Computed values

Calculations on rhombohedral CsRhSe2 (11-20) in R3m (5.8 Å film) with LDA yield a CBM depth below vacuum of 2.95 eV.